AgPd3 (Pm-3m) was studied in DFT-PBEsol, where its E_f equals -0.02 eV atom⁻¹. Within DFT-PBEsol, C54 titanium disilicide (-0.75% [010] uniaxial strain) is found to have a longest Ti bond length in the first coordination shell of 2.730 Å and an average transverse strain of 0.048 %. Within PET-OMAD-S (machine-learned potential), monoclinic Cu₃InGa₂O₆ (C2/m) is found to have an incompressibility of 151 GPa. Within DFT-PBEsol, rock-salt yttrium monoselenide (Fm3̄m) is found to have a mean free path of electrons at room temperature of 3.603 nm.